LAK gives La2YScO6 (space group R3) a directionally averaged hole effective mass (harmonic mean) of 1.632 m₀ and a mixing energy relative to LaYO₃ and LaScO₃ in the R3̄ structure of 6.362 meV/atom.

GLLB-SC gives Sr₅N₂S₂ (space group C2/m) (remark: doubtful) a directionally averaged hole effective mass (harmonic mean) of 2.892 m₀.

GGA-PBEsol gives Cd₃Zn₂SeTe₂S₂ (space group Pm) a directionally averaged hole effective mass (harmonic mean) of 0.195 m₀ and a mixing energy relative to Cd₃Zn₂SeTe₄ and Cd₃Zn₂SeS₄ in the R3m structure of 28.66 meV/atom.

GGA-PBEsol predicts that Zr₂NbVO₈F₂ (space group Cm) (remark: doubtful) has a directionally averaged hole effective mass (harmonic mean) of 6.283 m₀.

GGA-PBEsol gives CaZnO₂ (space group P3₁21) (remark: doubtful) a directionally averaged hole effective mass (harmonic mean) of 3.494 m₀.

r2SCAN+rVV10 predicts that a sheet of Mo2SeTe3 (space group P2/m) (2 layers) has a directionally averaged hole effective mass (harmonic mean) of 0.636 m₀.

optB88-vdW gives SnO₂ (space group P3̄m1) (remark: doubtful) a directionally averaged hole effective mass (harmonic mean) of 1.348 m₀.

r2SCAN+rVV10+SOC gives Li₂ThBr₆ (space group P3̄1m) a directionally averaged hole effective mass (harmonic mean) of 1.218 m₀.

rVV10 gives a two-dimensional (2D) nanosheet of SnSSe (space group C2/m) (1 layer) a directionally averaged hole effective mass (harmonic mean) of 0.420 m₀.

DFT-LDA gives a two-dimensional (2D) nanosheet of GeBiTe₃ (space group P3̄1m) (4 layers) a directionally averaged hole effective mass (harmonic mean) of 0.621 m₀.

GGA-PBEsol predicts that Ba2Sr3CaO6 (space group C2) (remark: doubtful) has a directionally averaged hole effective mass (harmonic mean) of 1.510 m₀.

r2SCAN+SOC predicts that SnHg₃S₄ (space group I4̄2m) (remark: doubtful) has a directionally averaged hole effective mass (harmonic mean) of 0.928 m₀.